According to HISS+SOC, Zn3Ga2 [P-3m1, trigonal] has a density of states within about 0.2 eV of the Fermi energy of 0.238 states/eV per atom.
According to DFT (PBEsol), MgSiP2O8 [C2/m, monoclinic] has a bulk modulus B of 99 GPa.
At the DFT (PBEsol) level, MnTiF6 [Fm-3m, cubic] (under uniaxial strain of -1% in the [111] direction) shows a frequency of the lowest Γ-point optical mode (negative values denote imaginary frequencies) of -32.72 cm-1.
According to PBEsol+DMFT, Mo3C2P [R32, rhombohedral] has a largest local d moment surviving at long times in the paramagnet of 0.078 Bohr magnetons, a largest instantaneous d-shell magnetic moment of 1.717 Bohr magnetons and a quasiparticle mass enhancement factor m*/m_b of 1.079.